Calculated properties

r²SCAN+rVV10 on rev-vdW-DF2 geometries run on clean (101̄0) facet of AlN, ordered monolayer of the carboxylic acid C12H24O3 (R-COOH → RCOO* + H*, R = 11-hydroxyundecyl, H* on a surface anion), 2.59 molecules per nm², 2 per cell (remark: this kind of calculation missed its lab check; such changes were mostly too negative) finished: surface-dipole contribution to the work function change on coating (vacuum-level step, no band bending) = -1.31 eV
RPBE run on O vacancy near the interface of SiO₂ on Si₀.₂₅Ge₀.₇₅(001) at its own lattice constant, 0.1 Å into the Si0.25Ge0.75 from interface 1, total charge 0, reaction: Si-Si + HF → Si-F + H-Si (remark: one path at one site in one model; an end point may not be fully relaxed; the path dips below its start; not checked against measurements) finished: Ea (forward) = 1.66 eV
r²SCAN on r²SCAN+rVV10 geometries run on bare hexagonal La2O3(0001), F atom (in F5Mo; bonded to Mo, and to 2 La of the surface; F-Mo 1.93 Å, F-surface La 2.84 to 2.87 Å; one of 2 alike) of reacted MoF6 (split into F5MoO (with O from the slab, on La) and F (on La)), coverage 0.83 per nm² (remark: other products may be lower) finished: Bader effective charge of fluorine in the ground state = -0.69 e
PBE0-D3(BJ) on r²SCAN+rVV10 geometries run on a-La₂Si₂O₇, reaction Si-O + H2S → Si-SH + H-O of one molecule with one Si-O bond, at one 1.61 Å bond picked for a low transition state, with the attacked Si bonded to 4 O, and the leaving O to 1 Si and 2 La at angles of 99° and 109° to the bond (remark: a learned potential made the glass; the attacked bond doesn't fully break) finished: theoretical E_LUMO − E_HOMO at Γ for the TS cell = 6.32 eV, theoretical Eg(Γ) of the product cell = 5.99 eV
PBEsol ΔSCF on r²SCAN+rVV10 geometries run on Ge(100)-p(2×2) (clean, buckled dimers), N atom (bonded to 2 H and N, and to Ge of the surface) of intact adsorbed N2H4, coverage 0.78 per nm² finished: binding energy Eb of the nitrogen 1s level with respect to the vacuum level of the surface without adsorbates (calibrated to one measured line) = 406.39 eV
r²SCAN+rVV10 run on α-cristobalite SiO2(101) with 4.9 single silanols per nm², etch step (*NH)2(*O)SiF + HF(g) + NH3(g) → (*NH)(*O)SiF2···*NH2 + NH3(g) (HF adding across the Si-N back bond, with NH3 as the proton's relay; NH in place of two of the site's O neighbours), 1.63 nm² cell (remark: this method missed its lab check on barriers; a higher saddle may lie on the way; the saddle covers only a later part of the step) finished: activation energy Ea, referenced to the adsorbed state = 0.62 eV, transition state energy with respect to the separated reactants = -0.92 eV, overall barrier including desorption (largest rise from any state to a later one) = 0.92 eV
PBE0-D3(BJ)/SMD//B3LYP-D4 run on aqueous cleavage of the Si-O bond of Si(OH)₃-OC(O)CH₃ (a cluster model of deposited SiO₂) by HF₂⁻, 3 further explicit waters, etchant at 1 mol/L, associative path (remark: this method missed its lab check) finished: activation free energy at 25 °C (largest rise from the reactants or any earlier minimum) = 31.8 kJ/mol, log10 of the per-bond transition state theory rate in s⁻¹ at 25 °C in 1 M etchant = 7.2
ωB97M-V/C-PCM//B3LYP-D4 run on the aqueous oxidation of the Ge-Ge bond of GeH3-GeH3 (a cluster model of germanium) by H2O2 with NH3, 3 further explicit waters, etchant at 1 mol/L, its parts already together, one-step oxidation (remark: this method missed its lab check; ωB97M-V's barriers for Ge and SiGe are far above those from measured etch rates) finished: activation free energy at 25 °C (largest rise from the reactants or any earlier minimum) = 147.0 kJ/mol, log₁₀(k_TST/s⁻¹) per bond (25 °C, [preassociated etchant] = 1 M) = -13.0
DD-PBE0 on HSE06 geometries run on InGaZnO₄ (indium gallium zinc oxide) (P2/m), Os dopant on a Ga site, Ga and Zn ordered in rows, charge 0, spin 3/2, about Cs symmetry, nucleus: In with 6 O at 2.14 to 2.24 Å, 3.63 Å from the atom with the most spin, mean of 2 alike finished: NQCC of ¹¹⁵In = 167 MHz, Voronoi atomic spin population ρ = 0.003 electrons
HSE06 (partly with r²SCAN force constants) + T-matrix and Boltzmann transport run on argutite (germanium(IV) oxide), Al interstitial, charge +3, no free-carrier scattering, 1e20 defects/cm³, 300 K, relaxation-time approximation (remark: the same calculation in r2SCAN missed its lab check on dopants that give free carriers; the defect's scattering is probably a little low) finished: cut-off frequency below which phonon modes account for 50% of the lattice heat conduction = 3.3 THz, phonon MFP at 50% thermal conductivity accumulation = 55 nm
optB86b-vdW run on vertically stacked bilayer of ZrSSe over SnS₂ (ZrSSe ordered Se-Zr-S from below) in AbC AbC stacking, sites lettered from the bottom, anions in capitals, strained to a common lattice (remark: not checked against measurements) finished: valence band edge Ev relative to the vacuum above the top surface = -5.932 eV, vacuum-aligned CBM (top-side vacuum reference) = -5.449 eV
HISS run on ordered Hf₀.₅Zr₀.₅O₂ (Pc), Fe dopant on a Hf site, net spin 4 μB at charge +2 and 5 μB at charge +1, in a metastable form at charge +2 (remark: the same atoms are lower as another defect; may be a broken-symmetry spin state; the spin is unsure; the host itself traps this carrier about as well; this method missed its lab check) finished: E(+2/+1) - E_VBM = 0.87 eV, E_CBM - E(+2/+1) = 5.62 eV
r²SCAN+rVV10 with HSE06 band edges run on ordered Ga₀.₅Al₀.₅Sb (P4̄m2), Ir dopant on an Al site, an ordered alloy finished: lowest stable charge state = -1 e
LAK on r²SCAN geometries run on amorphous multicomponent oxide with In, Ga and Zn cations in a mole ratio of 4:2:3, In atom (with a share of the trapped electrons; neighbours O at 2.14, 2.22, 2.27 and 2.36 Å; nearest metal In at 2.84 Å; 1.84 Å from the defect) at an O vacancy holding one H (charge -1; as H on metal; the missing O was bonded to 2 In and 1 Ga; nearest metals In at 1.8 Å, In at 1.8 Å, Ga at 2.1 Å, In at 3.1 Å and Ga at 3.2 Å) (remark: such values missed their lab check, which had only other elements; a learned potential made the glass; it may ionize in a larger cell; metals trap two of the electrons, and in HSE06 such forms are almost never as stable as charge +1; the sign means little, as η is near 1) finished: QCC C_Q for In-115 = 210 MHz, EFG asymmetry parameter η = 0.97
r²SCAN with HSE06 band edges run on InAl7N8 (Cm), interstitial Pd, an ordered alloy (remark: a lower state may be missing; less sure for a partly filled d or f shell; the host's gap may be too narrow) finished: E(+1/0) - E_VBM = 1.67 eV, donor ionization energy (+1/0) = 2.86 eV
r²SCAN+rVV10 on rev-vdW-DF2 geometries run on clean (110) facet of RuAl, ordered monolayer of the carboxylic acid C11H5F17O2 (R-COOH → RCOO* + ½ H2, R = 1H,1H,2H,2H-perfluorodecyl), 3.19 molecules per nm², 2 per cell (remark: not checked against measurements; r2SCAN+rVV10's magnetism here may be an artefact) finished: monolayer formation energy per molecule from the uncoated substrate and the vapor (negative values favorable) = -2.13 eV, work function of the bare surface = 4.82 eV
RPBE run on substitutional Ru on the Si sublattice at the (211) twin boundary in C11b MoSi₂, one solute atom per 0.85 nm² (remark: not checked against measurements) finished: Rice-Wang strengthening energy per solute atom (positive = strengthening, negative = embrittling), solute in its most stable site on either fracture surface = -0.13 eV
DFT-PBEsol run on Rh (elemental rhodium) (Fm3̄m), kink in the [011]-directed step bounding the (100) terrace, unreconstructed, from the vicinal (11 -2 1) surface with kinks 8.0 Å apart and terraces 9.8 Å wide (remark: the same calculation in r2SCAN+rVV10 missed its lab check; not converged with the slab's thickness or the k-mesh) finished: kink formation energy Ek = 228 meV, average thermal kink spacing estimated at 25 °C for non-interacting kinks = 950 nm, average thermal kink spacing estimated at 200 °C for non-interacting kinks = 36 nm, average thermal kink spacing estimated at 400 °C for non-interacting kinks = 7.0 nm
RPBE ΔSCF on r²SCAN+rVV10 geometries run on adsorbate-free Ru (0001) facet, Br atom (bonded to Si) of intact adsorbed SiBr4, coverage 0.99 per nm² (remark: not checked against measurements; at best metastable, as a reacted form is lower; a charge-transfer final state, so the main line may lie higher) finished: Br 3d5/2 binding energy shift relative to Br bonded to Si in gas-phase SiBr₄ (work function of the adsorbate-free surface added) = -1.65 eV
DD-PBE0 on HSE06 geometries run on MgO (magnesium monoxide), Cd dopant on a Mg site, charge +1, spin 1/2, about D2h symmetry, nucleus: O with 6 Mg at 2.09 to 2.12 Å, 2.94 Å from the atom with the most spin, mean of 4 alike finished: ¹⁷O Fermi contact term = -0.66 MHz, ¹⁷O anisotropic HFCC A_aniso (A∥ = A_iso + 2A_aniso) = -1.46 MHz, oxygen-17 quadrupole coupling constant (QCC) = 0.15 MHz, Voronoi atomic spin population ρ = 0.008 electrons
RPBE on r²SCAN geometries run on reconstructed bare β-Si₃N₄(0001), one impact of a neutral 5 eV Cl atom, incident along the normal, on a line that passes 1.78 Å from N 0.8 Å below the top and 0.46 Å from Si 1.9 Å below the top, slab at 0 K, at the moment of the greatest force on the projectile (remark: not checked against measurements; one trajectory, not a mean) finished: relative potential energy (reference: substrate at rest, projectile far from the surface) = 3.47 eV
r²SCAN+rVV10 on rescaled rev-vdW-DF2 geometries run on single Pd impurity on a subsurface Ni site 4.0 Å deep in ferromagnetic Ni(111) (remark: the same calculation in rev-vdW-DF2 missed its lab check on pure metals) finished: ΔE for host + Pd(s) → host with Pd replacing one Ni + Ni(s, ferromagnetic) = 0.27 eV
HSE06 on r²SCAN geometries run on amorphous Ga-Zn oxide (Ga:Zn = 5:1), H on metal at interstitial H (charge -1) (remark: such values missed their lab check, which had only other elements; a learned potential made the glass; some sites include a lasting rearrangement of the glass; most sites probably have a lower form) finished: mean magnitude of the ²H quadrupolar coupling constant C_Q over 32 sites = 0.075 MHz, lower end of the range of ²H C_Q magnitudes at 32 sites = 0.040 MHz, magnitude of the ²H NQCC C_Q, highest of 32 sites = 0.128 MHz, 1σ dispersion in the magnitude of C_Q (e²qQ/h) for ²H over 32 sites = 0.019 MHz, mean magnitude of the nuclear quadrupole coupling constant C_Q of ²H over the 9 sites bonded to 1 Ga = 0.077 MHz, mean magnitude of the nuclear quadrupole coupling constant C_Q of ²H over the 9 sites bonded to 2 Ga = 0.082 MHz
DFT-r2SCAN run on amorphous In-Ga-O with In:Ga = 1:5, Ga atom (neighbours O at 1.78, 1.83, 1.87 and 1.88 Å; nearest metal Ga at 2.98 Å; 7.32 Å from the defect) at an O vacancy holding one H (charge 0; as H on metal; the missing O was bonded to 3 Ga; nearest metals Ga at 1.9 Å, Ga at 1.9 Å, Ga at 2.5 Å, Ga at 3.3 Å and Ga at 3.5 Å) (remark: a learned potential made the glass; this form is never the stable one in HSE06) finished: site-projected s spin magnetisation (PAW sphere) = 0.003 electrons, p contribution to the atom's net spin in its projector augmented-wave (PAW) sphere = 0.004 electrons, d-orbital spin population in the atom's PAW sphere = 0.001 electrons
optB86b-vdW on r²SCAN geometries run on W₂C (tungsten hemicarbide) (P3̄1m), vacancy-mediated K diffusion, on W's site, paired with a vacancy of W (remark: not checked against measurements) finished: Eb(solute–vacancy), with Eb > 0 for attraction = 1.95 eV
PBEsol on r²SCAN geometries run on Zn atom inserted into amorphous Hf₄₁Si₁₁N₄₈, relaxed from the largest voids, mean over sites (remark: the same calculation in r2SCAN missed its lab check; a learned potential made the glass; some hops don't start from their lowest state; other atoms move most in some hops; single hops understate the barrier to diffusion) finished: Em of the easiest single hop = 0.99 eV, saddle-point solution energy of the lowest-barrier hop vs. bulk Zn = 1.57 eV
LAK on r²SCAN geometries run on amorphous multicomponent oxide with In, Ga and Zn cations in a mole ratio of 2:3:1, In atom (neighbours O at 2.05, 2.09, 2.13, 2.15 and 2.16 Å; nearest metal Zn at 3.03 Å; 2.49 Å from the defect) at an O vacancy holding one H (charge 0; as H on metal; the missing O was bonded to 1 In and 2 Ga; nearest metals Ga at 1.8 Å, Ga at 2.0 Å, In at 2.5 Å, In at 2.6 Å and Ga at 3.5 Å) (remark: not checked against measurements; a learned potential made the glass; it may ionize in a larger cell; the isotropic part lacks core polarization; this form is never the stable one in HSE06) finished: a_iso(¹¹⁵In) = 128 MHz, smallest-magnitude eigenvalue of the In-115 hyperfine matrix = 127 MHz, ¹¹⁵In hyperfine interaction along the principal axis of second-strongest coupling = 127 MHz, ¹¹⁵In hyperfine coupling tensor principal component (largest in magnitude) = 130 MHz
HSE06 ΔSCF run on 4H-SiC with SiO₂ films on its polar faces, C atom (bonded to 1 H at 1.09 Å and 3 Si at 1.85 to 1.86 Å; bonded to the added H; 3.9 Å into the 4H-SiC from the interface at the Si face (0001) of 4H-SiC) at a Si vacancy with added 2 H (charge -1; spin moment 1 μB; 3.4 Å into the 4H-SiC from the interface at the Si face (0001) of 4H-SiC) in a stack (remark: atoms' shifts narrowly missed their lab check; one small model of the interface; the mean of any spin-split line) finished: C 1s binding energy shift with respect to the average in the interior of defect-free 4H-SiC = -0.56 eV
PBEsol ΔSCF on HSE06 geometries run on Al2O3 on Si(001), O atom (bonded to 3 Al at 1.76 to 1.99 Å; 2.4 Å from the defect's centre; 5.1 Å into the amorphous Al2O3 from the interface) at an O vacancy (charge 0; 6.7 Å into the amorphous Al2O3 from the interface) in a stack (remark: atoms' shifts narrowly missed their lab check; one small model of the interface; includes a wider rearrangement of the stack) finished: O 1s XPS peak shift toward higher binding energy from the average position inside the amorphous Al₂O₃ before the defect is introduced = -0.49 eV, O 1s initial-state shift with respect to the average binding energy in the interior of the amorphous Al₂O₃ without the defect = -0.35 eV, final-state shift ΔEFS(O 1s) vs. the mean line inside a-Al₂O₃ without the defect = -0.14 eV
rev-vdW-DF2 run on cod/Ir(100), 1.86 nm² cell, cod: 1,5-cyclooctadiene (remark: at best metastable in rev-vdW-DF2; a forced packing, past saturation) finished: WF at 4.8 per nm² = 3.79 eV, mean atoms-in-molecules (Bader) net charge per adsorbate at 4.8 per square nanometre = -0.16 e
r²SCAN with half a core hole run on amorphous multicomponent oxide with In, Ga and Zn cations in a mole ratio of 10:1:1, O atom (neighbours Ga at 1.91 Å (which has 5 O), In at 2.07 Å (5 O), In at 2.25 Å (6 O)), defect-free, quenched sample 6, 1 eV broadening, energy scale calibrated to ZnO's measured peak (remark: not checked against measurements; a learned potential made the glass) finished: σ_peak (O K-edge absorption, 1st of 3 peaks) = 1.05 Mb, X-ray absorption cross-section σ at the 2nd of 3 O K-edge peaks = 0.86 Mb, O K-edge XANES peak cross-section (peak 3 of 3) = 0.66 Mb
LC-ωPBE-D3(BJ)/SMD//B3LYP-D4 run on Si(CH₃)F₂–OSiH₃ + HF₂⁻(aq) (Si–O cleavage, low-k SiCOH cluster model), 3 further explicit waters, etchant at 1 mol/L, associative path (remark: this method missed its lab check) finished: ΔG of the reactant complex vs. separated reactants (25 °C) = 32.9 kJ/mol, free energy of the Si–F bond-forming transition state TS1 relative to the isolated reactants at 25 °C = 46.0 kJ/mol, Gibbs free energy at 25 °C of adduct intermediate Int1 referenced to the infinitely separated reactants = 29.4 kJ/mol, Gibbs free energy of the second intermediate (adduct) relative to the separated reactants at 25 °C = 42.2 kJ/mol, Gibbs free energy of the product complex relative to the separated reactants at 25 °C = 19.3 kJ/mol